Calculated properties

DD-PBE0 on HSE06 geometries run on β-gallium oxide (#12), V(Ga)–V(O) complex, charge 0, spin 1/2, on the Ga site with 4 O at a mean 1.84 Å and the O site with 3 Ga at a mean 1.91 Å, about Cs symmetry, nucleus: Ga with 4 O at 1.81 to 1.89 Å, 3.29 Å from the atom with the most spin, mean of 2 alike finished: quadrupole coupling eQVzz/h of ⁶⁹Ga = 18.1 MHz, net spin on the atom (in its Voronoi cell) = -0.001 electrons
r2SCAN ΔSCF on r2SCAN+rVV10 geometries run on bare Al(111), Cl atom (bonded to Al of the surface) of reacted SiCl4 (split into Cl3Si (on Al) and Cl (on Al)), coverage 0.91 per nm² (remark: its lab check passed, but had no case like this; other products may be lower) finished: core-level Cl 2p3/2 binding energy (from the Fermi level, calibrated to one measured line) = 198.05 eV
r2SCAN+rVV10 run on Hf0.5Zr0.5O2, tetragonal, S.G. P42/nmc, epitaxial constraint: polar phase (111), biaxial strain +1%, orientation of lowest energy for this phase, 1 SQS, Hf16Zr16O64 (remark: this method missed its lab check) finished: energy relative to the polar Pca21 film = 51.4 meV per formula unit
transition-state theory on optB88-vdW//r2SCAN+rVV10 (no better than guessing on published processes) run on bare TiN(100) vs. a-SiO2, σ(OH) = 4.1 nm⁻², initial uptake of dicarbonyl(methylcyclopentadienyl)(nitrosyl)molybdenum with no inhibitor, at 10 Pa precursor (remark: r2SCAN+rVV10 missed its lab check on sticking probabilities; first steps on ideal surfaces, not a film's selectivity; one patch of a glass that a learned potential made; the slab has a lower form; this approach missed its lab check on selectivity; uptake on TiN(100) may be too high) finished: log10 of the uptake rate on TiN(100) over that on SiO2 (250 °C) = 9.9, log10 of the uptake rate on TiN(100) over that on SiO2 (350 °C) = 9.1
r2SCAN run on low-density a-InGaZnO4 (ρ = 4.75 g/cm³), In atom (bonded to 6 O; to 5 O without the defect; 2.57 Å from the defect) at interstitial H (charge +1; as a hydroxyl; nearest metals In at 2.6 Å, In at 2.6 Å, Ga at 2.8 Å, Zn at 3.4 Å and In at 3.5 Å) (remark: not checked against measurements; a learned potential made the glass; without the cell's charged background, about 0.2 eV higher per unit of positive charge; with the core hole its sign may differ) finished: initial-state In 1s binding-energy shift (relative to its element's mean in the defect-free film) = -0.34 eV, initial-state In 1s binding-energy shift (relative to the same atom without the defect) = -0.18 eV
r2SCAN run on amorphous In-Ga-Zn-O (In:Ga:Zn = 2:1:2), O atom (bonded to 2 In and 2 Zn; 2.45 Å from the defect) at an O vacancy holding one H (charge -1; as H on metal; the missing O was bonded to 3 In and 1 Ga; nearest metals Ga at 1.6 Å, In at 2.2 Å, In at 2.4 Å, In at 2.5 Å and Ga at 3.4 Å) (remark: such values missed their lab check; a learned potential made the glass; the structure isn't a minimum in HSE06; it may ionize in a larger cell; metals trap two of the electrons, and in HSE06 such forms are almost never as stable as charge +1) finished: quadrupole coupling C_Q of ¹⁷O = 2.21 MHz, field-gradient asymmetry η = 0.60
PBEsol run on CuAu-I ordered InGaAs2, La(i) migration, an ordered alloy, path: the lowest for long-range travel within one plane, charge +3 (remark: a rival form or path lies close; not checked against measurements) finished: lowest principal value of the saddle's elastic dipole less the ground state's orientation average (positive if it expands the crystal) = -3.4 eV, middle principal value of the saddle's elastic dipole less the ground state's orientation average (positive if it expands the crystal) = 0.0 eV, highest principal value of the saddle's elastic dipole less the ground state's orientation average (positive if it expands the crystal) = 4.3 eV
PBE0-D3(BJ)//ωB97X-D3(BJ) run on gas-phase dissociative electron attachment e⁻ + BF3(PMe3) → BF3⁻ + PMe3 (remark: not checked against measurements) finished: thermochemical threshold energy at 0 K = 1.22 eV
PBEsol run on OH-covered monoclinic HfO2(-111) (2.3 terminal OH nm⁻², 2.3 bridging OH nm⁻²), band of the O-H stretch of hydrogen-bonded OH bonded to two Hf (the highest in wavenumber of 3 such; one mode per cell) at the reacting site after the step (O)2HfCl2* + H2O → (O)2HfCl(OH)* + HCl (earlier: HfCl4 binds at O-H and loses Cl as HCl, then the grafted group loses Cl as HCl to another O-H), A_cell = 1.3 nm² (remark: not checked against measurements; the product may have lower forms; rough, from few k-points) finished: infrared intensity (per cell, summed over both in-plane directions) = 1200 km/mol
ωB97M-V/SMD//B3LYP-D4 with 12 explicit outer waters run on [Fe(H3SiO4)(H2O)5]⁺ in aqueous solution, octahedral, quintet, ligand bound by 1 O, protonated at O ×3; ligand, in any protonation state: silicate finished: total intrinsic atomic orbital charge on the outer waters = 0.31 e
RPBE//r2SCAN+rVV10 run on (2×1) Si(100) with H on every dimer atom, one each, etch step (*Si)2(*SiH)SiH + HCl(g) → (*Si)(*SiH)SiHCl + *SiH (HCl breaking the Si-Si back bond), A = 1.18 nm² per surface cell (remark: not checked against measurements) finished: adsorption energy before reaction (negative if bound) = 0.15 eV, reaction energy (from the separated reactants to the product) = 0.23 eV
binary-encounter-Bethe (BEB) theory on Hartree-Fock orbitals with an ωB97M-V threshold run on gaseous Sc(SH), name: (sulfanyl)scandium (remark: not checked against measurements; Hartree-Fock's electronic state may differ from DFT's; a ground state's spin is unsure; spin-contaminated) finished: total electron-impact ionization cross section at 8 eV = 0.692 Å², total electron-impact ionization cross section at 10 eV = 1.51 Å², total electron-impact ionization cross section at 12 eV = 2.72 Å², total electron-impact ionization cross section at 15 eV = 4.37 Å², total electron-impact ionization cross section at 20 eV = 6.41 Å², total electron-impact ionization cross section at 30 eV = 8.35 Å²
r2SCAN ΔSCF on r2SCAN+rVV10 geometries run on a-SiO2 functionalized with OH at 4.1 groups/nm², O atom (in a molecule with no bond to the surface; bonded to H and O; donating an H bond to O; one of 2 alike) of intact adsorbed H2O2, θ = 0.69 nm⁻² (remark: its lab check passed, but had no case like this; one small patch, and a learned potential made the glass; the surface is metastable, as it has a lower form) finished: initial-state part of the O 1s shift (relative to the substrate's own line) = 1.23 eV
r2SCAN+rVV10 run on isolated Mo adatom on Cu(100) covered with 0.25 ML of Cl (remark: this method missed its lab check on metal adatoms; the added element's arrangement is assumed) finished: adsorption energy from the free atom (negative if bound) = -3.827 eV
r2SCAN run on amorphous In-Ga-Zn-O (In:Ga:Zn = 1:3:2), Zn atom (neighbours O at 1.86 and 1.89 Å; nearest metal Ga at 2.79 Å; 1.39 Å from the defect) at an O vacancy holding one H (charge 0; as H on metal; the missing O was bonded to 2 Ga and 1 Zn; nearest metals Zn at 1.4 Å, Ga at 1.9 Å, Ga at 2.3 Å, Zn at 3.1 Å and Zn at 3.7 Å) (remark: a learned potential made the glass; this form is never the stable one in HSE06) finished: net s spin on the atom (in its PAW sphere) = 0.040 electrons, net p spin on the atom (in its PAW sphere) = 0.055 electrons, net d spin on the atom (in its PAW sphere) = 0.019 electrons
transition-state theory on r2SCAN+rVV10 run on bare W(110), reaction MoCl5 → MoCl4* + Cl* at a full inhibitor layer of aniline (bound by aniline → C6H6N* + ½ H2; 2.0 per nm²), less one molecule per cell,, 1.48 nm² cell, gas at 10 Pa (remark: not checked against measurements; with estimated vibrations) finished: log10 of the prefactor of the reaction from the adsorbed state in s⁻¹ (400 °C) = 13.2, log10 of the rate constant of the reaction from the adsorbed state in s⁻¹ (400 °C) = 11.4
RPBE-D3//r2SCAN+rVV10 run on H2O on beta-Si3N4 (0001) having 6.0 NH2/nm² plus 6.0 NH/nm², molecular adsorption, coverage 0.67 nm⁻² (remark: not checked against measurements) finished: adsorption energy (negative if bound) = -0.55 eV
r2SCAN-D4//ωB97X-D3(BJ) run on the gas-phase dissociation V(SiH3)Cl3 → V(SiH3)Cl2 + Cl (remark: not checked against measurements) finished: bond dissociation energy at 0 K = 3.77 eV
r2SCAN+rVV10//rev-vdW-DF2 run on CHCCHCCHCHO on Ru(0001) (remark: the same calculation in rev-vdW-DF2 missed its lab check) finished: adsorption energy (negative if bound) = -7.12 eV, formation energy (against CH4(g), H2O(g) and H2(g)) = 5.79 eV
ωB97M-V//ωB97X-D3(BJ) run on dissociative (e, 2e) ionisation of an isolated Zn(allyl) molecule into allyl⁺ and atomic zinc (remark: not checked against measurements) finished: thermochemical threshold energy at 0 K = 8.04 eV
HSE06 on r2SCAN geometries run on amorphous In-Ga-Zn-O (In:Ga:Zn = 2:1:3), Zn atom (bonded to 3 O and 1 H; to 4 O without the defect; 1.74 Å from the defect) at an O vacancy holding two H (charge 0; as two H on metals; the missing O was bonded to 1 In, 1 Ga and 2 Zn; nearest metals Ga at 1.9 Å, Zn at 2.1 Å, Zn at 2.1 Å, In at 2.4 Å and Zn at 3.3 Å) (remark: such values missed their lab check; a learned potential made the glass) finished: quadrupole coupling C_Q of ⁶⁷Zn = 21.3 MHz
r2SCAN run on (Mg, Hf)-codoped w-Al0.67Sc0.33N with Mg on 2.08% and Hf on 2.08% of cation sites, σ = 0, monodomain, single SQS configuration, Al30Sc16HfMgN48 (remark: not checked against measurements) finished: elastic constant C11 = 305 GPa, elastic constant C12 = 147 GPa, elastic constant C13 = 131 GPa, elastic constant C33 = 203 GPa, elastic constant C44 = 102 GPa
r2SCAN-D4//ωB97X-D3(BJ) run on CH2⁺ + F + 2e⁻ channel in electron ionization of gaseous CH2F (remark: not checked against measurements) finished: thermochemical threshold energy at 0 K = 15.69 eV
rev-vdW-DF2 run on SiH2N(C(CH3)(NCH3))(CH3) adsorbate on Co–Si-terminated CoSi(100) (remark: this method missed its lab check) finished: formation energy (against CH4(g), NH3(g), SiH4(g) and H2(g)) = 1.59 eV